Calculated properties

Ge3Si2C3 (space group Fmm2), neutral Ge-on-C antisite (site 2 of 2), 40-atom cell by HSE06 => calculated largest eigenvalue gap in the neighborhood of the Fermi level 0.965 eV, calculated energy of the lowest unoccupied state relative to the highest occupied state 0.965 eV
ScGeBiTe4 (space group R3m), sheet, 2 layers by rev-vdW-DF2 => mean NN distance 2.965 Å, thickness t measured between outermost atomic centres 24.56 Å, average interlayer spacing 13.84 Å
Ti4In (space group Immm), (010) surface, 5.8 Å film by r²SCAN => work function Φ 3.75 eV
Rb2ReBr6 (space group No. 225) by PET-OMat-S (machine-learned potential) (remark: not the ground state) => average volume per atom 35.3 Å³/atom
B2 RuAl (space group Pm-3m), Ti substituting for Ru, 1 in 16 by LDA (remark: doubtful: it includes the strain energy of another functional's geometry) => substitution energy 0.00 eV
UCoSn (space group P-62m) by MACE-MPA-0 (machine-learned potential) => average volume per atom 19.2 Å³/atom
Fe3Ir, (100) film, about 8 Å thick ({0001} on the underlying hexagonal axes), with Ru for the outermost Fe by PBEsol => DOS within ~0.2 eV of E_F 1.267 states/eV per atom, spin polarisation in the vicinity of the Fermi level 9.33 %, maximum spin magnetic moment on a single atom 1.111 μB
TaMn4Cd (space group No. 216) by HSE06 => magnetization M 2.16 μ_B/atom
K2Ca2PAs (space group P4mm) by r²SCAN => lattice constant a 5.057 Å, c lattice constant 7.578 Å
SnGe4Se2Te3 (space group R3m) by r2SCAN+SOC (remark: doubtful: the gap is so narrow that the bands may be crossed or inverted) => calculated lowest direct bandgap 0.267 eV
(110) V3Rh2Pt surface (space group No. 123), 3.8 Å film by r²SCAN => work function Φ 4.59 eV
VSe2, I on the Se site in a sheet, 12.5% I by HLE16 => net magnetic moment of the simulation cell (spin only) 5 μB, maximum spin magnetic moment on a single atom 2.300 μB
Ba3AgSb2O9 (space group No. 164), neutral Ag-on-Sb antisite defect, 45-atom cell, from the pure elements by r²SCAN (remark: doubtful: a missing or small moment may come from starting with too little spin, or none) => formation energy 5.13 eV
(010) Ti2NbMo3 surface (space group No. 38), 6.5 Å film by r²SCAN => DOS within ~0.2 eV of E_F 1.262 states/eV per atom
HfWPd2Si2 (space group Pmn21) by SCAN+rVV10 => average volume per atom 14.7 Å³/atom
ScV4Al8 (space group No. 139), Zn on the Al site (10-fold site), 1 in 16 by TM => DOS within ~0.4 eV of E_F 0.721 states/eV per atom
(100) FrCdP surface (space group No. 129), 20.2 Å film by PBEsol => EA 2.73 eV
LaAuGa2Al4 (space group No. 123), Hg on the Au site, 25% Hg by PBEsol => DOS within ~0.4 eV of E_F 0.284 states/eV per atom
(100) YTiNbIr2 surface (space group No. 119), 4.3 Å film by r2SCAN+SOC => DOS within ~0.2 eV of E_F 0.821 states/eV per atom
Sr3PtIn3Sn2 (space group No. 189) by TPSS => DOS within ~0.4 eV of E_F 0.445 states/eV per atom
In2GaN3 (space group R3), neutral Ga vacancy (site 2 of 2), 24-atom cell by r²SCAN => net magnetic moment of the simulation cell (spin only) 2.966 μB, maximum spin magnetic moment on a single atom 0.675 μB
(0001) Ti3In2 surface (space group No. 166), 14.6 Å film by PET-OMat-S (machine-learned potential) => specific surface energy 1.65 J m-2
Magnéli phase Ti6O11, F on the O site (site 1 of 11), 1 in 22 by r2SCAN+D3(BJ)-ATM (remark: doubtful: it includes the strain energy of another functional's geometry) => substitution energy 0.41 eV
VW5Mo6 (space group No. 71), Pb on the Mo site (next to 2 V and 6 W), 1 in 12 by rMS-RPBEl (remark: doubtful: it includes the strain energy of another functional's geometry) => substitution energy 3.04 eV
Y3MoC3 (space group No. 63) by LDA => DOS within ~0.4 eV of E_F 0.418 states/eV per atom
YNbN2 (space group No. 62) by r²SCAN => lattice constant a 5.659 Å, unit-cell edge length b 3.249 Å, c lattice constant 10.96 Å, mass density 6.918 g/cm^3, mean NN distance 2.179 Å, shortest interatomic contact 2.045 Å
TaS2H (space group No. 160), I on the S site (site 1 of 2), 1 in 14 by HSE06+D3(BJ) => calculated largest eigenvalue gap in the neighborhood of the Fermi level 2.552 eV, calculated energy of the lowest unoccupied state relative to the highest occupied state 0.000 eV
(11-20) La2CoNiO6 surface (space group No. 148), 10.9 Å film by r²SCAN (remark: doubtful: the gap is so narrow that the bands may be crossed or inverted) => calculated energy band gap 0.11 eV
Sc2Fe3Ir (space group No. 194), Cr on the Fe site, 1 in 18 by PBEsol (remark: doubtful) => DOS within ~0.4 eV of E_F 0.954 states/eV per atom, spin polarisation in the vicinity of the Fermi level -3.54 %, net magnetic moment of the simulation cell (spin only) 2.519 μB, maximum spin magnetic moment on a single atom 1.453 μB
CdPSe2S, Sb on the Se site in a sheet, 1 in 12 by r²SCAN (remark: doubtful) => work function Φ 5.58 eV
LaFeAl11 (space group No. 2) by HSE06 => DOS within ~0.4 eV of E_F 0.367 states/eV per atom
In3Se4 (space group No. 166), Ta on the In site (6-fold site), 8.33% Ta by rVV10 => DOS within ~0.4 eV of E_F 0.409 states/eV per atom